## ZrSnSi2SO7 [Cm]
r2SCAN meta-GGA results
average bond length from Sn to its 7 closest atoms: 2.255 Å